Calculated properties

C9H14Br2N4 in P21/m by r²SCAN+rVV10 → shear modulus of elasticity 6.2 GPa, Young's modulus of elasticity 16.0 GPa, Poisson's ratio (μ) 0.30, theoretical density 1.89 g/cm3, modulus of hydrostatic compression 12.8 GPa, universal elastic anisotropy index 1.2
Ti4SnSb in I4mm, #107 by r2SCAN → average Bader volume of Ti 13.5 Å3, average Bader volume of Sn 29.9 Å3, average Bader volume of Sb 30.5 Å3
Ba2IrPtSn4 in Amm2 by r2SCAN → absorptive part ε_2 of the interband dielectric function averaged from 800 to 2500 nm 21
Pd2IrSe6 in C2/m, #12 by r²SCAN+rVV10 → unscreened Drude plasma energy 3.54 eV, minimum unscreened plasma energy over polarizations 2.79 eV, first (lowest) plasmon energy 21.24 eV, Q_LSP (−ε′/ε″) at 633 nm 0.20, percentage of solar radiation absorbed by an opaque slab 41 %, visible transmittance T_vis at a film thickness of 10 nm 24 %
LaCuZnGe2 in I-4m2 by r2SCAN → nearest-neighbour bond length d(Cu–Ge) 2.51 Å, nearest-neighbour bond length d(Zn–Ge) 2.51 Å, nearest-neighbour bond length d(La–Ge) 3.27 Å
TmCu2Ge2 in I4/mmm, #139 by r2SCAN → Drude plasma frequency 4.73 eV, RMS Fermi velocity 8.47 ×10⁵ m/s, ρλ 19.4 ×10⁻¹⁶ Ω m², min. plasma freq. 4.25 eV, ω_p,max 4.96 eV, resistivity–mean free path product along the best axis 18.9 ×10⁻¹⁶ Ω m²
IrPt2B2 in C2/m, #12, 193Ir nuclear gamma resonance (NGR) spectrum by r2SCAN → δ_IS (Ir, rel. to Ir metal) -0.33 mm/s
C16H12BrNO2 in P-1, #2 by r²SCAN+rVV10 → E_hull 256 meV atom⁻¹, cohesive energy 5.20 eV per atom, theoretical density 1.73 g/cm3
Zr2Zn3 in Fdd2, #43 by r2SCAN → Drude plasma frequency 2.31 eV, RMS Fermi velocity 2.40 ×10⁵ m/s, ρλ 23.5 ×10⁻¹⁶ Ω m², min. plasma freq. 1.87 eV, ω_p,max 2.56 eV, resistivity–mean free path product along the best axis 19.7 ×10⁻¹⁶ Ω m²
Ir2Pt in Immm by r2SCAN → mean atoms-in-molecules (AIM) charge on Ir 0.07 e, mean atoms-in-molecules (AIM) charge on Pt -0.14 e
BaZnAl2 in R3m, #160 by r2SCAN → absorption cross section per particle volume (C_abs/V) for a small sphere immersed in water, 400 to 700 nm 13 μm²/μm³, absorption cross section per particle volume (C_abs/V) for a small sphere immersed in water, 700 to 1350 nm 7.2 μm²/μm³
Ca2Zn3InGa4 in P-4m2, #115 by r2SCAN → average Bader volume of Ca 14.7 Å3, average Bader volume of Zn 19.0 Å3, average Bader volume of In 23.3 Å3, average Bader volume of Ga 22.0 Å3